First-principles data

hybrid DFT (HSE06) predicts that the (11$\bar{2}$0) surface plane of ScInS$_{2}$ [P6$_{3}$/mmc] (7.3 Å thin film) has a mean NN distance of 2.582 angstrom, a slab thickness between the outermost nuclei of 6.538 angstrom and a shortest interatomic distance of 2.409 angstrom.
DFT (r2SCAN) gives the (010) surface plane of CaHOF [Pmn2$_{1}$] (11.1 Å thin film) a surface energy of 0.54 J m-2.
DFT-PBEsol predicts that a gallium-for-tin substitution ($\mathrm{Ga_{Sn}}$) (site 2 of 2) in SnSi$_{3}$ [P$\bar{4}$m2] (1-in-6 replacement) has a ΔE$_{sub}$ of -0.12 eV.
PET-OMAD-S (machine-learned potential) gives Cd$_{4}$SnGe$_{3}$As$_{8}$ [I$\bar{4}$m2] a transverse acoustic velocity v$_{T}$ in polycrystalline form of 2.034 km s⁻¹ and a θ$_{D}$ from the mean sound velocity of 229.3 K.
HSEsol predicts that the (0001) surface plane of neptunium trichloride (NpCl$_{3}$) [P6$_{3}$/m] (4.2 Å thin film) has a net magnetic moment μ of 1.00 Bohr magnetons per atom.
PET-OMat-S (machine-learned potential) gives Pt16Au2Ag9 [C2/m] (far pair) a pair interaction energy (negative = attractive) of -0.018 eV.
DFT-PBEsol gives a neutral aluminum vacancy ($\mathrm{V_{Al}}$) (site 1 of 3) in Ag$_{3}$ZnAl$_{6}$ [P$\bar{3}$m1] (40 atoms per supercell) a density of states N(E) averaged over approximately E$_{F}$ ± 0.4 eV of 0.356 states/eV per atom.
hybrid DFT (HSE06) gives Cs2Te3 [Immm] a cell parameter a of 4.422 angstrom, a unit cell dimension b of 8.932 angstrom and a c-axis length of 11.20 angstrom.